At the mBJ level, CdCuGeO4 (Pmc21) shows a net magnetization of 0.14 μB per atom.

Experimentally, Ni (bcc, Im-3m) has a saturation moment per atom of 0.52 μB (film under 3.5 nm thick on GaAs(001)). At the DFT (LDA) level, nickel (Im$\bar{3}$m) shows a net magnetization of 0.32 μB per atom.

According to DFT-PBE, a thin film exposing the (111) face of gold (thickness ≈ 9 Å, Mo substituted for the outermost Au) has a net magnetization of 0.06 μB per atom.

According to PBEsol+U, an isolated sheet of chromium(III) oxychloride (Pmmn) (number of layers: 2) has a net magnetization of 1.00 μB per atom.

According to DFT-PBEsol, Mo$_4$FeCoB$_4$ (P4/m) has a net magnetization of 0.20 μB per atom.

According to DFT-PBE, the (1 1 0) facet of gupeiite (triiron silicide) (t$_{film}$ = 5.9 Å) has a net magnetization of 1.56 μB per atom.

At the DFT-PBEsol level, the (1 0 0) facet of TiVO$_4$ (Cmmm) (t$_{film}$ = 6.4 Å) shows a net magnetization of 0.17 μB per atom.

According to DFT-PBE, a (001) film of AuCuFe2Bi2 (about 8 Å thick, with Sb for the outermost Bi) has a net magnetization of 0.98 μB per atom.